uncovered (111) face of copper, Cl atom (bonded to Mo, and to 2 Cu of the surface; one of 2 alike) of intact adsorbed MoOCl4, coverage = 1.14/nm2
functional: r2SCAN+rVV10
remark: at best metastable, as a reacted form is lower
bond length Cl-Mo: 2.44 Å
shortest bond length Cl-Cu (to the surface): 2.44 Å
longest bond length Cl-Cu (to the surface): 2.56 Å
height above the adsorbate-free surface's top heavy atom: 2.2 Å

bare (100) face of TiN, Cl atom (bonded to Mo, and to Ti of the surface; one of 4 alike) of intact adsorbed MoCl5, coverage = 0.86/nm2
functional: r2SCAN+rVV10
remark: may be in another magnetic state
bond length Cl-Mo: 2.45 Å
bond length Cl-Ti (to the surface): 2.43 Å
height above the adsorbate-free surface's top heavy atom: 2.4 Å

clean (010)-oriented NiSi surface (Pnma convention, b shorter than a and c), Cl atom (bonded to Mo, and to Si of the surface) of intact adsorbed MoO2Cl2, coverage = 0.89/nm2
functional: r2SCAN+rVV10
remark: the thin slab distorts; the surface is metastable, as it has a lower form
bond length Cl-Mo: 2.65 Å
bond length Cl-Si (to the surface): 2.17 Å
height above the adsorbate-free surface's top heavy atom: 2.1 Å

dimerized Si(100) (2×1) with a monolayer of H, one on each dimer atom, Cl atom (in Cl2HMoO; bonded to Mo; one of 2 alike) of reacted MoO2Cl2 (split into Cl2HMoO (with H from the slab, on Si) and O (on Si)), coverage = 0.85/nm2
functional: r2SCAN+rVV10
remark: other products may be lower
bond length Cl-Mo: 2.27 Å
height above the adsorbate-free surface's top heavy atom: 3.2 Å